DFT results

Calculations on cubic LiBr(100) on a monoclinic ZrMo2O8(001) substrate with r2SCAN+rVV10 with HSE06 band edges yield a valence-band offset (film minus the substrate) of 1.64 eV and a conduction-band offset (film minus the substrate) of 3.45 eV.

With r2SCAN+rVV10 with HSE06 band edges, we obtain for cubic NaI(110) on a cubic YPtSb(110) substrate, fit 3 a valence-band offset (film minus the substrate) of -3.43 eV and a conduction-band offset (film minus the substrate) of 0.399 eV.

With r2SCAN+rVV10 with HSE06 band edges, we obtain for cubic AlAs(110) on a tetragonal CdSnP2(110) substrate a valence-band offset (film minus the substrate) of -0.274 eV and a conduction-band offset (film minus the substrate) of 0.507 eV.

Calculations on cubic BaF2(111) on a SiO2(100) (P43212) substrate with r2SCAN+rVV10 with HSE06 band edges yield a valence-band offset (film minus the substrate) of -0.606 eV and a conduction-band offset (film minus the substrate) of 0.638 eV.

With r2SCAN+rVV10 with HSE06 band edges, we obtain for Imma Zn2SnO4(010) [spinel (110)] on I-42d SiO2(100) a valence-band offset (film minus the substrate) of 1.17 eV and a conduction-band offset (film minus the substrate) of -3.84 eV.

Calculations on cubic MgO(100) on a cubic Li2S(111) substrate with r2SCAN+rVV10 with HSE06 band edges yield a valence-band offset (film minus the substrate) of -1.12 eV and a conduction-band offset (film minus the substrate) of 1.25 eV.

Calculations on Fm-3m BaSe(100) on Amm2 BaTiO3(100) with r2SCAN+rVV10 with HSE06 band edges yield a valence-band offset (film minus the substrate) of 2.41 eV and a conduction-band offset (film minus the substrate) of 1.56 eV.

With r2SCAN+rVV10 with HSE06 band edges, we obtain for Fm-3m BaSe(100) on Ibam Ba2ZnAs2(010) a valence-band offset (film minus the substrate) of -1.63 eV and a conduction-band offset (film minus the substrate) of -0.0763 eV.

Calculations on rhombohedral MgPdF6(01-12) on a rhombohedral MgTiO3(01-12) substrate with r2SCAN+rVV10 with HSE06 band edges yield a valence-band offset (film minus the substrate) of -1.63 eV and a conduction-band offset (film minus the substrate) of -2.66 eV.

With r2SCAN+rVV10 with HSE06 band edges, we obtain for cubic CaSe(100) on a cubic ZnAl2O4(100) substrate a valence-band offset (film minus the substrate) of 2.69 eV and a conduction-band offset (film minus the substrate) of -0.507 eV.

With r2SCAN+rVV10 with HSE06 band edges, we obtain for cubic LiCl(100) on a cubic MnS(100) substrate a valence-band offset (film minus the substrate) of -3.15 eV and a conduction-band offset (film minus the substrate) of 1.92 eV.

With r2SCAN+rVV10 with HSE06 band edges, we obtain for cubic SrMnO3(100) on an orthorhombic FeP2(101) substrate a valence-band offset (film minus the substrate) of -1.00 eV and a conduction-band offset (film minus the substrate) of -0.666 eV.

With r2SCAN+rVV10 with HSE06 band edges, we obtain for hexagonal PbI2(0001) [4H polytype] on a TiO2(112) (I41/amd) substrate a valence-band offset (film minus the substrate) of 2.07 eV and a conduction-band offset (film minus the substrate) of 0.675 eV.

With r2SCAN+rVV10 with HSE06 band edges, we obtain for cubic SrF2(111) on a cubic InP(111)B substrate, fit 2 a valence-band offset (film minus the substrate) of -3.25 eV and a conduction-band offset (film minus the substrate) of 4.44 eV. As measured, the interface of SrF2 with InP has a valence band offset of 6.4 eV (in size, (001) face, photoemission) and a conduction band offset of 3.46 eV (in size, (001) face, photoemission).

Calculations on orthorhombic MoO3(100) on a tetragonal SnO(001) substrate with r2SCAN+rVV10 with HSE06 band edges yield a valence-band offset (film minus the substrate) of -2.58 eV and a conduction-band offset (film minus the substrate) of 0.385 eV.

Calculations on cubic NaF(100) on a trigonal CaMg2Sb2(0001) substrate with r2SCAN+rVV10 with HSE06 band edges yield a valence-band offset (film minus the substrate) of -6.52 eV and a conduction-band offset (film minus the substrate) of 1.15 eV.